DFT results

When AlB<sub>3</sub>NP<sub>3</sub> [Pm, #6] is calculated with r2SCAN, the mean distance from the Al site to its first shell of neighbours is 1.862 Å.
When La<sub>2</sub>PdPtAl<sub>2</sub>N<sub>2</sub> [P2<sub>1</sub>/m, #11] is calculated with r2SCAN, the mean distance from the Al site to its first shell of neighbours is 1.862 Å.
When Y<sub>3</sub>Al<sub>3</sub>Ta<sub>2</sub>O<sub>14</sub> [C2, #5] is calculated with r2SCAN, the mean distance from the Al site to its first shell of neighbours is 2.322 Å.
We ran PBEsol on Al<sub>5</sub>NAs<sub>3</sub>Sb [Cm, #8] and found that its mean distance from the Al site to its first shell of neighbours is 2.425 Å.